Simulation summary

Q: What does DFT-r2SCAN give for La$_{12}$RhIr$_{6}$ (R$\bar{3}$, #148)?
A: The formation energy from the elements is -0.71 eV per atom.

Q: What does r2SCAN+U give for Ag$_{7}$V$_{18}$O$_{48}$ (P1, #1)?
A: The formation energy from the elements is -2.05 eV per atom.

Task: estimate the DFT-r2SCAN result for Hf$_{2}$IrGe$_{2}$ (P4/mbm, #127).
Answer: formation energy from the elements -0.78 eV per atom

Q: What does r2SCAN+rVV10 give for Ba$_{8}$As$_{5}$O (I$\bar{4}$, #82)?
A: The formation energy from the elements is -1.47 eV per atom.

Q: What does DFT-r2SCAN give for Ta$_{3}$Ni$_{20}$B$_{6}$ (Fm$\bar{3}$m, #225)?
A: The formation energy from the elements is -0.38 eV per atom.

Task: estimate the DFT-r2SCAN result for Ti6GaSi (P-6m2).
Answer: formation energy from the elements -0.42 eV per atom

Task: estimate the DFT-r2SCAN result for CrFeRh$_{4}$Ga$_{2}$ (P4/mmm, #123).
Answer: formation energy from the elements -0.53 eV per atom

Q: What does DFT-r2SCAN give for Li$_{4}$CrHf$_{3}$S$_{8}$ (R$\bar{3}$m, #166)?
A: The formation energy from the elements is -1.59 eV per atom.

Q: What does r2SCAN+U+rVV10 give for Mn5FeO12 (C2/m)?
A: The formation energy from the elements is -1.66 eV per atom.

Task: estimate the r2SCAN+rVV10 result for Rb$_{2}$LaYTe$_{4}$ (P2/m, #10).
Answer: formation energy from the elements -1.70 eV per atom

Task: estimate the DFT-r2SCAN result for NaHgIn (P$\bar{6}$m2, #187).
Answer: formation energy from the elements -0.26 eV per atom

Task: estimate the DFT-r2SCAN result for Pt$_{8}$Cu$_{3}$B$_{2}$ (C2/m, #12).
Answer: formation energy from the elements -0.14 eV per atom

Q: What does DFT-r2SCAN give for CsPO$_{2}$S (P2$_{1}$/c, #14)?
A: The formation energy from the elements is -1.91 eV per atom.

Task: estimate the DFT-r2SCAN result for Mn5Ga2Al (I4/mmm).
Answer: formation energy from the elements -0.20 eV per atom

Task: estimate the r2SCAN+rVV10 result for Sr$_{2}$CaSnS$_{4}$ (P2/m, #10).
Answer: formation energy from the elements -1.94 eV per atom

Q: What does DFT-r2SCAN give for Ba$_{8}$RhPdAg$_{2}$ (P2/m, #10)?
A: The formation energy from the elements is -0.26 eV per atom.

Task: estimate the DFT-r2SCAN result for Th$_{2}$Ta$_{2}$O$_{9}$ (C222$_{1}$, #20).
Answer: formation energy from the elements -3.59 eV per atom

Q: What does DFT-r2SCAN give for Y3IrGa5 (P-62m)?
A: The formation energy from the elements is -0.84 eV per atom.

Task: estimate the DFT-r2SCAN result for InCr4Se8 (F-43m).
Answer: formation energy from the elements -0.78 eV per atom

Task: estimate the DFT-r2SCAN result for Ca$_{3}$GaAs$_{3}$ (Pnma, #62).
Answer: formation energy from the elements -1.20 eV per atom

Task: estimate the r2SCAN+rVV10 result for K4AtBr3 (Cmmm).
Answer: formation energy from the elements -1.84 eV per atom

Task: estimate the DFT-r2SCAN result for UCo$_{2}$Ge$_{2}$ (C2/m, #12).
Answer: formation energy from the elements -0.34 eV per atom

Q: What does r2SCAN+rVV10 give for TlNbO$_{3}$ (R$\bar{3}$, #148)?
A: The formation energy from the elements is -2.34 eV per atom.

Task: estimate the DFT-r2SCAN result for NbRh$_{6}$Pt$_{2}$ (C2/m, #12).
Answer: formation energy from the elements -0.28 eV per atom